Computed values

We ran PBE0-D3(BJ) on r2SCAN+rVV10 geometries on the reaction Ga-O + NH3 → Ga-NH2 + H-O of one molecule with one Ga-O bond in InGaZnO4 (amorphous) (at a 1.84 Å scissile bond chosen as representative, where the attacked gallium has 4 O ligands and the leaving oxygen binds 2 Ga and 1 Zn at 115° and 122° to the bond) (remark: the same calculation in r2SCAN+rVV10 missed its lab check on reaction energies; a learned potential made the glass; other bonds change too; the search is unsure in glasses with a metal; the attacked bond doesn't fully break; includes a lasting rearrangement of the glass) and found that its reaction energy relative to the gas-phase molecule and the pristine glass (negative = exothermic) is 1.40 eV.

When the surface reaction cyclo[CCHCHCHCH]* -> cyclo[CCCHCHCH]* + H* on the (001) face of η2-CuAl, Al/Cu-terminated, in the b < c < a setting is calculated with r2SCAN+rVV10//rev-vdW-DF2 (remark: not checked against measurements), the reaction energy at infinite separation of the adsorbed species is 0.35 eV.

We ran optB88-vdW//rev-vdW-DF2 on the H-elimination step cyclo[CH2CH2CHCHCH2CHCHCH]* → cyclo[CCHCH2CH2CHCHCH2CH]* + H* on an Pt(111) slab (remark: not checked against measurements) and found that its reaction energy at infinite separation of the adsorbed species is 0.18 eV.

When the reaction Mo((CH3)3CN)2(N(CH3)2)2* → Mo((CH3)3CN)2(CH3NCH2)(N(CH3)2)* + H* on Mo/Si-terminated tetragonal MoSi2(110) is calculated with r2SCAN+rVV10//rev-vdW-DF2 (remark: this method puts whole depositions too far uphill), the reaction energy at infinite separation of the adsorbed species is 0.14 eV.

When the reaction Al(CH3CH(CH2)CH3)2* + ZrBr4* → Al(CH3CH(CH2)CH3)2Br* + ZrBr3* on Al-terminated D023-ZrAl3(110) is calculated with optB88-vdW//rev-vdW-DF2 (remark: this method puts whole depositions too far uphill), the reaction energy at infinite separation of the adsorbed species is 0.45 eV.

When the reaction H2O* → OH* + H* on Mo(110) precovered with 2.9 (CH3)3CN per nm² (1.75 nm² cell) is calculated with RPBE//rev-vdW-DF2 (remark: not checked against measurements), the reaction energy at infinite separation of the adsorbed species is -1.33 eV.

When the etch step *WO + *Cl → WOCl(g) (the W is an adatom, and takes Cl from the terrace) on (110) surface of tungsten carrying 0.9 Cl per nm² on the terrace (periodic surface cell, 1.13 nm² in area) is calculated with RPBE//r2SCAN+rVV10 (remark: not checked against measurements), the reaction energy with the products still adsorbed is -0.70 eV.

We ran optB88-vdW//rev-vdW-DF2 on the reaction Cu(P(CH3)3)(Cp)* + H* → Cu(P(CH3)3)* + CpH* on Al/Cu-terminated θ-CuAl2(101) (remark: this method puts whole depositions too far uphill; a bond is so stretched that an adsorbate may be little more than its pieces) and found that its reaction energy at infinite separation of the adsorbed species is -0.46 eV.

When SiH2Cl2* dissociation to SiHCl2* + H* on the (112) face of Si-terminated tetragonal WSi2 carrying 4.8 CH3 per nm² (slab area 1.24 × 10⁻¹⁴ cm² per cell) is calculated with rev-vdW-DF2 (remark: not checked against measurements; the surface itself rearranges; the layer rearranges into a higher form than its reference, and a lower one may exist), the reaction energy at infinite separation of the adsorbed species is -0.31 eV.

We ran rev-vdW-DF2//r2SCAN+rVV10 on the reaction O-Ta(NMe2)4* + O → O-Ta(NMe2)3(NMeCH2)* + OH (hydrogen abstraction by a radical; following O-H* + Ta(NMe2)5 → O-Ta(NMe2)4* + HNMe2; the grafted Ta is bonded to one O of the surface) on α-cristobalite SiO2(101) with 4.9 Q3 silanols (single Si-OH) per nm² (slab model with a 1.63 nm² lateral cell) (remark: not checked against measurements) and found that its E(separated products, best site found) − E(separated reactants) is -0.83 eV.

We ran rev-vdW-DF2 on the elementary step HI_ad → H_ad + I_ad on the Ru(0001) surface in the presence of 2.9 coadsorbed CH2CHCH2 per nm² (slab area 1.02 × 10⁻¹⁴ cm² per cell) (remark: not checked against measurements) and found that its reaction energy at infinite separation of the adsorbed species is -2.32 eV.

We ran RPBE//rev-vdW-DF2 on the reaction SiH2Cl2* → SiHCl2* + H* on Si-terminated CoSi2(111) precovered with 3.6 CO per nm² (1.12 nm² cell) (remark: not checked against measurements) and found that its reaction energy at infinite separation of the adsorbed species is -0.15 eV.

We ran r2SCAN+rVV10//rev-vdW-DF2 on SiH2I2* dissociation to SiH2I* and I* on the Ni/Si-terminated NiSi(111) surface at a preadsorbed CO coverage of 8.6 nm⁻² (slab area 1.16 × 10⁻¹⁴ cm² per cell) (remark: not checked against measurements; the surface itself rearranges; it may split as it lands; the layer rearranges into a higher form than its reference, and a lower one may exist) and found that its reaction energy at infinite separation of the adsorbed species is -0.28 eV.

When the etch step *TaF3 + *F → TaF4(g) (the Ta is an adatom, and takes F from the terrace) on (110) surface of tantalum carrying 3.3 F per nm² on the terrace (periodic surface cell, 1.23 nm² in area) is calculated with RPBE//r2SCAN+rVV10 (remark: not checked against measurements; the initial surface has a lower form; the open-shell product is less sure), the ΔE to the separated products is 1.84 eV.

We ran RPBE//r2SCAN+rVV10 on the etch step (*Ge)Ge(OH)3 + H2O(g) + NH3(g) → *GeH + Ge(OH)4(g) + NH3(g) (H2O breaking the last Ge-Ge back bond, with NH3 as the proton's relay; once the site has reacted with 2 H2O) on Ge(100)-(2×1):H with one H per dimer atom (simulation box with 1.28 nm² in-plane area) (remark: not checked against measurements; may include the relief of strain in an etched pit) and found that its reaction energy from separated reactants to separated products is -0.37 eV, its reaction energy from separated reactants to adsorbed products is -0.09 eV and its ΔE for desorbing both volatile reaction products is -0.28 eV.

When the reaction Si-CH3 + HBr → Si-Br + CH4 of one molecule with one Si-CH3 bond in methyl-terminated OSG (SiCOH) with Me/Si ≈ 0.33 (Si30C10O55H30 cell) (attack at the Si of one SiO3C1 unit, 1.84 Å bond picked for low final-state energy, leaving C attached to 3 H and 1 Si at 111°, 111° and 111° to this bond) is calculated with r2SCAN on r2SCAN+rVV10 geometries (remark: the same calculation in r2SCAN+rVV10 missed its lab check on reaction energies; the glass is a bond-switching model), the energy change on reaction (starting from the free gas and the empty glass, by-product lost to the gas phase, negative if energetically favoured) is -0.97 eV.

We ran rev-vdW-DF2//r2SCAN+rVV10 on the reaction ZnEt* → Zn* + Et* (further dissociation; following ZnEt2 → ZnEt* + Et*; the grafted Zn is bonded to three Cu of the surface) on clean (111) surface of Cu (slab model with a 0.88 nm² lateral cell) (remark: not checked against measurements; other bonds change too) and found that its ΔrE is 0.67 eV.

We ran RPBE//r2SCAN+rVV10 on the reaction O-H* + O-BCl2* → (O)2BCl* + HCl (later ligand exchange; following O-H* + BCl3 → O-BCl2* + HCl; the grafted B is bonded to two O of the surface) on hydroxylated monoclinic HfO2(001), with 7.6 bridging OH per nm² (simulation box cross-sectional area: 1.06 nm2) (remark: not checked against measurements; the initial surface has a lower form) and found that its energy of the separated products relative to the initial state is 0.60 eV and its reaction energy to the separated products, at the best site found is 0.29 eV.

When the reaction CHCHCO* → CHCHC* + O* on Ir(100) is calculated with r2SCAN+rVV10//rev-vdW-DF2 (remark: not checked against measurements), the reaction energy at infinite separation of the adsorbed species is 0.05 eV.

We ran r2SCAN+rVV10//rev-vdW-DF2 on the formation of Mo(C6H6)(NH3)* and C6H6* from Mo(C6H6)2(NH3)* on the Mo/N-terminated (001) facet of β-phase Mo2N (remark: this method puts whole depositions too far uphill; an adsorbate's ring lies on the surface, and has nearly left its metal; close to its periodic image, so may depend on the cell's size) and found that its reaction energy at infinite separation of the adsorbed species is -0.45 eV.

When AlH(CH3)Cl_ads → Al(CH3)Cl_ads + H_ads on aluminum-terminated Ni2Al3(10-11) is calculated with rev-vdW-DF2 (remark: this method puts whole depositions too far uphill), the reaction energy at infinite separation of the adsorbed species is 0.25 eV.

When the etch step (*GeH)(*Si)2Si(OH) + HBr(g) → (*GeH)(*Si)SiBr(OH) + *SiH (HBr breaking the Si-Si back bond) on Si0.5Ge0.5(100), with OH on each dimer's Si and H on its Ge, on alternate sides of the row (at a site where one Si atom starts bonded to O at 1.66, Si at 2.35, Si at 2.37, Ge at 2.47 Å, 1.22 nm² cell) is calculated with ωB97M-V//r2SCAN+rVV10 (remark: not checked against measurements; one random arrangement of the alloy; other bonds change too), the E(product) − E(separated reactants) is -0.65 eV.

We ran rev-vdW-DF2//r2SCAN+rVV10 on the etch step *NH2 + *NH → *N + NH3(g) (NH3 forming from NH2 and a neighbouring NH; once the site has reacted with 3 HBr) on bare TiN(100) (1.16 nm² cell) (remark: not checked against measurements; the initial surface may have a lower form; the reference surface relaxed to a lower form) and found that its ΔE to the separated products is -0.03 eV.

When Al(CH3)3* → Al(CH3)2* + CH3* on Al-terminated Al3Ta(110) with 17.2 preadsorbed Al atoms/nm² (slab area 1.4 × 10⁻¹⁴ cm² per cell) is calculated with RPBE//rev-vdW-DF2 (remark: this method puts whole depositions too far uphill; the surface itself rearranges), the reaction energy at infinite separation of the adsorbed species is -0.05 eV.

We ran rev-vdW-DF2 on the reaction SiCl4* → SiCl3* + Cl* on Ni-terminated δ-Ni2Si(100) (axes b < a < c) precovered with 3.8 SiCl per nm² (slab area 1.05 × 10⁻¹⁴ cm² per cell) (remark: not checked against measurements) and found that its reaction energy at infinite separation of the adsorbed species is -1.01 eV.

When the ligand transfer O* + CCl4 → O-CCl3* + Cl*, which hands Cl to a top Y atom (originally bonded to 5 O) on bare bixbyite Y2O3(111) (1.94 nm² cell) is calculated with HSE06-D3(BJ)//r2SCAN+rVV10 (remark: not checked against measurements; the ligand ends on another atom), the E(product) − E(separated reactants) is -4.39 eV.

When the reaction CoCl2* → CoCl* + Cl* on Co/Si-terminated CoSi(100) precovered with 3.4 N(CH3)2 per nm² (1.17 nm² cell) is calculated with RPBE//rev-vdW-DF2 (remark: this method puts whole depositions too far uphill), the reaction energy at infinite separation of the adsorbed species is -0.73 eV.

We ran rev-vdW-DF2//r2SCAN+rVV10 on the etch step *Al + *OH + HF(g) + HF(g) → *Al-F + HF(g) + H2O(g) (HF turning OH into H2O, with a second HF as the proton's relay) on hydroxylated (0001) surface of α-Al2O3 with a bridging OH density of 15.3 nm⁻² (periodic surface cell, 1.37 nm² in area) (remark: not checked against measurements) and found that its best-site net reaction energy including product desorption, relative to the separated reactants is -0.70 eV.

We ran RPBE//rev-vdW-DF2 on the reaction Al(CH3)3* + RuCl2(CO)3* → Al(CH3)3Cl* + RuCl(CO)3* on Al/Ru-terminated RuAl(110) (remark: this method puts whole depositions too far uphill) and found that its reaction energy at infinite separation of the adsorbed species is 0.28 eV.

We ran rev-vdW-DF2 on the reaction H2* → 2 H* on Ru/Si-terminated CsCl-type RuSi(110) precovered with 8.2 Cl per nm² (0.97 nm² cell) (remark: not checked against measurements; the layer rearranges into a higher form than its reference, and a lower one may exist; the surface itself rearranges; the layer rearranges into a lower form than its reference; the layer has a lower arrangement that the search missed; the search may have missed a lower arrangement of the layer) and found that its reaction energy at infinite separation of the adsorbed species is 0.40 eV.

We ran r2SCAN on r2SCAN+rVV10 geometries on the reaction Si-C + CH3OH → Si-OCH3 + H-C of one molecule with one Si-C bond in silicon oxycarbide (amorphous, 9 at% C, 0 at% H, model formula Si42C10O64) (lowest among the bonds of this kind examined) (remark: the same calculation in r2SCAN+rVV10 missed its lab check on reaction energies; the glass is a bond-switching model) and found that its reaction energy relative to the gas-phase molecule and the pristine glass (negative = exothermic) is -2.51 eV.

When the reaction Si-Si + H2S → Si-SH + H-Si of one molecule with one Si-Si bond in amorphous SiC:H with a hydrogen content of 42 at.% (simulation cell Si40C44H60) (lowest among the bonds of this kind examined) is calculated with rev-vdW-DF2 on r2SCAN+rVV10 geometries (remark: the same calculation in r2SCAN+rVV10 missed its lab check on reaction energies; the glass is a bond-switching model), the reaction energy relative to the gas-phase molecule and the pristine glass (negative = exothermic) is 0.04 eV.